formula; functional; remark; result
amorphous Se₆₆As₂₀Ge₁₄; r²SCAN+rVV10; a learned potential made the glass; "density ρ 4.209 g cm⁻³; Young's modulus (Y) 13.1 GPa; mean number of nearest neighbours 2.50; average bond length d_avg 2.402 Å; E_form -0.103 eV per atom"
amorphous As₄₁Te₃₉Sb₁₁Ge₉; r2SCAN; a learned potential made the glass; static dielectric constant ε0 26.8